Computed values

CuCdTeI [P3m1] was studied in r2SCAN with spin-orbit coupling, where its linear coefficient of the valence edge's spin splitting in r2SCAN equals 0.05 eV Å and its valley splitting of the valence edge in r2SCAN equals 0.000 meV. Within r2SCAN with spin-orbit coupling, Pb1 Te5 Zn4 [P3m1, No. 156] is found to have a linear coefficient of the valence edge's spin splitting in r2SCAN of 0.90 eV Å and a valley splitting of the valence edge in r2SCAN of 0.000 meV.